Q: What does RPBE//rev-vdW-DF2 give for CH3NH2 adsorbed on Al/Sc-terminated Al3Sc(111) (remark: the same calculation in rev-vdW-DF2 missed its lab check)?
A: The adsorption energy, with more negative values meaning stronger binding is -0.65 eV and the formation energy E_f with respect to gaseous CH4, NH3 and H2 is 0.51 eV.

Task: estimate the r2SCAN+rVV10 result for the RuO4 adsorbate on an a-Si2N2O slab (areal densities in nm⁻²: NH2 = 1.7, OH = 3.4, NH = 3.4) (non-dissociative adsorption, θ = 0.85 nm⁻²) (remark: not checked against measurements; the gap nearly closes, so it's sensitive to the cell and method; one small patch, and a learned potential made the glass; the surface is metastable, as it has a lower form; at best metastable, as a reacted form is lower in r2SCAN+rVV10).
Answer: E_ad (negative values indicate attraction to the surface) -0.57 eV

Q: What does r2SCAN+rVV10//rev-vdW-DF2 give for CO* on O-precovered Mo(110), 10.7 O nm⁻² (in-plane cell area 1.12 nm²) (remark: the same calculation in rev-vdW-DF2 missed its lab check on clean surfaces; the layer has a lower arrangement that the search missed)?
A: The adsorption energy, with more negative values meaning stronger binding is -1.77 eV and the ΔΔE_ads vs. clean surface (positive = weaker binding) is 0.40 eV.

Task: estimate the optB88-vdW//rev-vdW-DF2 result for CH3CH(CH3)OH adsorbed on Ru(0001) precovered with 1.3 PhEt per nm² (1.59 nm² cell, PhEt: ethylbenzene) (remark: the same calculation in rev-vdW-DF2 missed its lab check on clean surfaces).
Answer: adsorption energy, with more negative values meaning stronger binding -0.89 eV

Task: estimate the rev-vdW-DF2 result for SiH2(NMe2)2 adsorbed on bare CoSi2(111), ending in a Si-Co-Si trilayer (coverage 0.91 per nm², intact) (remark: not checked against measurements; partly dissociated, with a bond stretched by over 18%).
Answer: E_ad (negative values indicate attraction to the surface) -2.09 eV

Q: What does RPBE-D3//r2SCAN+rVV10 give for NH2 on unpassivated In0.5Ga0.5As(110) (non-dissociative adsorption, θ = 0.69 nm⁻²) (remark: the same calculation in r2SCAN+rVV10 missed its lab check; the alloy is an ordered stand-in)?
A: The E_ad (negative values indicate attraction to the surface) is -1.68 eV.

Task: estimate the r2SCAN+rVV10 result for aniline adsorbed on bare Si(100), with buckled dimers (p(2×2)) (non-dissociative adsorption, θ = 0.85 nm⁻²) (remark: this method missed its lab check).
Answer: E_ad (negative values indicate attraction to the surface) -2.11 eV

Task: estimate the ωB97M-V//r2SCAN+rVV10 result for MeSH adsorbed on amorphous SiO2 with 4.1 F per nm² (coverage 0.69 per nm², intact) (remark: not checked against measurements; one small patch, and a learned potential made the glass; the surface is metastable, as it has a lower form).
Answer: E_ad (negative values indicate attraction to the surface) -0.40 eV

Q: What does RPA+rSE@PBEsol//r2SCAN+rVV10 give for acetylacetone (enol) adsorbed on bare monoclinic ZrO2(-111) (non-dissociative adsorption, θ = 0.75 nm⁻²) (remark: not checked against measurements; at best metastable, as a reacted form is lower in r2SCAN+rVV10)?
A: The E_ad (negative values indicate attraction to the surface) is -1.79 eV.

Q: What does r2SCAN+rVV10 give for atomic F adsorbed on bare Rh(111) (coverage 1.01 per nm²) (remark: this method missed its lab check)?
A: The E_ad (negative values indicate attraction to the surface) is -3.74 eV and the adsorption energy per half F2 molecule consumed, free F2 as reference is -2.88 eV.

Q: What does r2SCAN+rVV10 give for AlEt3 adsorbed on Ir(111), with a quarter layer of O in fcc hollows (2×2) (non-dissociative adsorption, θ = 0.98 nm⁻²) (remark: not checked against measurements; counts from the monomer, though the vapour can be largely dimers; at best metastable, as a reacted form is lower in r2SCAN+rVV10)?
A: The E_ad (negative values indicate attraction to the surface) is -2.41 eV.

Q: What does ωB97M-V//r2SCAN+rVV10 give for adsorbed H2Se on hydroxylated alpha-Al2O3(0001), 15.3 bridging OH/nm² (non-dissociative adsorption, θ = 0.73 nm⁻²) (remark: not checked against measurements)?
A: The E_ad (negative values indicate attraction to the surface) is -0.35 eV.

Q: What does rev-vdW-DF2//r2SCAN+rVV10 give for AlHMe2 adsorbed on hydroxylated monoclinic HfO2(-111), with 2.3 terminal OH and 2.3 bridging OH per nm² (non-dissociative adsorption, θ = 0.76 nm⁻²) (remark: not checked against measurements; counts from the monomer, though the vapour can be largely dimers; a bond of the surface opens)?
A: The E_ad (negative values indicate attraction to the surface) is -2.25 eV.

Q: What does rev-vdW-DF2 give for F(ads) on bare Pd(111), atomic adsorption (coverage of 0.95 nm⁻²) (remark: the same calculation in r2SCAN+rVV10 missed its lab check)?
A: The E_ad (negative values indicate attraction to the surface) is -3.37 eV and the adsorption energy per half F2 molecule consumed, free F2 as reference is -2.18 eV.

Task: estimate the RPBE-D3//r2SCAN+rVV10 result for Br2/Ge(100)-p(2×2), clean surface with buckled dimers (non-dissociative adsorption, θ = 0.78 nm⁻²) (remark: the same calculation in r2SCAN+rVV10 missed its lab check; the gap nearly closes, so it's sensitive to the cell and method; at best metastable, as a reacted form is lower in r2SCAN+rVV10).
Answer: E_ad (negative values indicate attraction to the surface) -0.89 eV

Q: What does r2SCAN+rVV10//rev-vdW-DF2 give for CH3C(CH2)NC(CH3)NC(CH3)CH3* on the Ni-terminated δ-Ni2Si(100) surface (axes b < a < c) (remark: the same calculation in rev-vdW-DF2 missed its lab check)?
A: The adsorption energy, with more negative values meaning stronger binding is -3.35 eV and the formation energy E_f with respect to gaseous CH4, NH3 and H2 is 7.01 eV.

Q: What does r2SCAN+rVV10 give for GeCl4 adsorbed on TiN(111), with a full layer of NH in the places of the next N (coverage 1.08 per nm², intact) (remark: not checked against measurements; an idealized termination; at best metastable, as a reacted form is lower in r2SCAN+rVV10)?
A: The E_ad (negative values indicate attraction to the surface) is -0.65 eV.

Q: What does RPA@PBEsol//r2SCAN+rVV10 give for adsorbed SiH2Cl2 on bare W(110) (non-dissociative adsorption, θ = 0.88 nm⁻²) (remark: not checked against measurements; the RPA's k-mesh may be too coarse; at best metastable, as a reacted form is lower in r2SCAN+rVV10)?
A: The E_ad (negative values indicate attraction to the surface) is -2.53 eV.

Q: What does HSE06-D3//r2SCAN+rVV10 give for EtCOOH adsorbed on amorphous Si3N4 with 4.3 NH2 and 4.3 NH per nm² (coverage 0.86 per nm², intact) (remark: not checked against measurements; one small patch, and a learned potential made the glass; the surface is metastable, as it has a lower form)?
A: The E_ad (negative values indicate attraction to the surface) is -1.11 eV.

Task: estimate the RPBE result for F(ads) on bare Ag(111), atomic adsorption (coverage of 0.87 nm⁻²) (remark: the same calculation in r2SCAN+rVV10 missed its lab check).
Answer: E_ad (negative values indicate attraction to the surface) -3.40 eV and adsorption energy per half F2 molecule consumed, free F2 as reference -2.42 eV

Q: What does vdW-DF2 give for SF4 adsorbed on bare NiSi(010), in the setting Pnma, whose b is the shortest axis (coverage 0.89 per nm², intact) (remark: not checked against measurements; the thin slab distorts; the surface is metastable, as it has a lower form; at best metastable, as a reacted form is lower in r2SCAN+rVV10)?
A: The E_ad (negative values indicate attraction to the surface) is -0.81 eV.

Q: What does rev-vdW-DF2 give for CH3 adsorbed on Al/Ni-terminated NiAl(110) precovered with 7.5 Cl per nm² (0.94 nm² cell) (remark: this method missed its lab check on clean surfaces)?
A: The adsorption energy, with more negative values meaning stronger binding is -1.88 eV and the ΔΔE_ads vs. clean surface (positive = weaker binding) is -0.20 eV.

Task: estimate the RPBE//rev-vdW-DF2 result for adsorbed TaCl4 on ε-TaN(10-11) (N termination) (remark: the same calculation in rev-vdW-DF2 missed its lab check).
Answer: adsorption energy, with more negative values meaning stronger binding -3.26 eV and energy of formation from Ta(s), HCl(g) and H2(g) -5.63 eV

Task: estimate the r2SCAN+rVV10 result for SiMe3(NMe2) adsorbed on fluorinated wurtzite ZnO(10-10), with 11.9 F per nm² (non-dissociative adsorption, θ = 0.75 nm⁻²) (remark: not checked against measurements; the surface is metastable, as it has a lower form; a bond of the surface opens).
Answer: E_ad (negative values indicate attraction to the surface) -1.62 eV